At the HISS level, the (110) facet of tetragonal nickel niobium oxide (NiNbO4) in I41md (film thickness 9.3 Å) (remark: doubtful: it includes the strain energy of another functional's geometry) shows an E_surf of 0.88 J m-2.
According to SevenNet-l3i5+D3(BJ) (machine-learned potential), the (100) facet of orthorhombic calcium cadmium antimonide (Ca2CdSb2) in Pnma (film thickness 10.7 Å) has an E_surf of 0.61 J m-2.
At the HSEsol level, the (110) surface of In2AsSb in Pmc21 (15.4 Å film) (remark: doubtful: it includes the strain energy of another functional's geometry) shows an E_surf of 0.43 J m-2.
According to WC, the (111) surface of PdZn3 in Pm-3m (4.4 Å film) (remark: doubtful: it includes the strain energy of another functional's geometry) has an E_surf of 1.07 J m-2.
According to DFT-r2SCAN, the (10-11) facet of rhombohedral aluminum (Al) in R-3m (film thickness 12.2 Å) has an E_surf of 0.89 J m-2. Experimentally, Al (Fm-3m) has a mean surface energy of 1.14 J/m² (in ultra high vacuum or helium).
According to DFT-r2SCAN, the (100) facet of monoclinic calcium zinc germanide (CaZn3Ge2) in C2/m (film thickness 21.5 Å) has an E_surf of 0.92 J m-2.
According to DFT-PBEsol, the (100) facet of tetragonal ytterbium ruthenium germanide (YbRu2Ge2) in I4/mmm (film thickness 10.5 Å) has an E_surf of 1.96 J m-2.
According to MS-PBEl, the (010) surface of NaO2Br in P21/c (17.0 Å film) (remark: doubtful: it includes the strain energy of another functional's geometry) has an E_surf of 0.11 J m-2.
At the DFT-PBEsol level, the (110) facet of monoclinic calcium gallium iodide (CaGaI3) in C2/m (film thickness 6.5 Å) shows an E_surf of 0.18 J m-2.
At the rigid-ion Morse (force field) level, the (001) facet of Ruddlesden-Popper strontium orthotitanate in I4/mmm (film thickness 18.8 Å) shows an E_surf of 0.68 J m-2.
At the MACE-MPA-0 (machine-learned potential) level, the (010) facet of monoclinic Ru-Co-Ni compound Ru3Co2Ni2 in Cm (film thickness 3.9 Å) shows an E_surf of 2.52 J m-2.
According to SCAN+rVV10, the (001) surface of K2TlBr3 in Immm (13.9 Å film) (remark: doubtful: it includes the strain energy of another functional's geometry) has an E_surf of 0.30 J m-2.
At the DFT-r2SCAN level, the (110) facet of Heusler HfNi2Al in Fm-3m (film thickness 4.3 Å) (remark: doubtful: it includes the strain energy of another functional's geometry) shows an E_surf of 1.91 J m-2.
According to HISS, the (110) facet of tetragonal Nb-Rh-Al compound NbRh4Al5 in P4/mmm (film thickness 4.2 Å) (remark: doubtful: it includes the strain energy of another functional's geometry) has an E_surf of 2.18 J m-2.
At the WC level, the (100) facet of tetragonal ScSbTe in I4/mmm (film thickness 10.3 Å) (remark: doubtful: it includes the strain energy of another functional's geometry) shows an E_surf of 0.78 J m-2.
According to DFT-HSE06, the (001) surface of PtSbAs in P213 (12.4 Å film) (remark: doubtful: it includes the strain energy of another functional's geometry) has an E_surf of 0.99 J m-2.
At the HISS level, the (10-10) facet of hexagonal Sc-Rh-Al-Sn compound Sc3RhAl3Sn2 in P-62m (film thickness 12.0 Å) (remark: doubtful: it includes the strain energy of another functional's geometry) shows an E_surf of 1.15 J m-2.
According to vdW-DF3-opt2, the (10-10) facet of hexagonal palladium copper germanide (Pd6Cu2Ge) in P-62m (film thickness 18.8 Å) (remark: doubtful: it includes the strain energy of another functional's geometry) has an E_surf of 1.66 J m-2.
At the HSE12s level, the (11-20) facet of hexagonal rubidium gold telluride (RbAuTe) in P63/mmc (film thickness 7.0 Å) (remark: doubtful: it includes the strain energy of another functional's geometry) shows an E_surf of 0.16 J m-2.
According to r2SCAN+rVV10, the (100) surface of Zr2Co2Sn in P4/mbm (10.6 Å film) has an E_surf of 2.12 J m-2.
According to DFT-r2SCAN, the (001) facet of monoclinic francium cadmium iodide (FrCdI3) in C2/m (film thickness 12.2 Å) has an E_surf of 0.06 J m-2.
At the HISS level, the (0001) facet of rhombohedral nickel germanide (Ni3Ge2) in R-3m (film thickness 12.2 Å) (remark: doubtful: it includes the strain energy of another functional's geometry) shows an E_surf of 1.56 J m-2.
According to DFT-HSE06, the (0001) facet of hexagonal Ta-Rh compound TaRh3 in P63/mmc (film thickness 6.6 Å) (remark: doubtful: it includes the strain energy of another functional's geometry) has an E_surf of 2.58 J m-2.
At the DFT-PBEsol level, the (110) facet of orthorhombic CsHO in Pnma (film thickness 9.2 Å) shows an E_surf of 0.17 J m-2.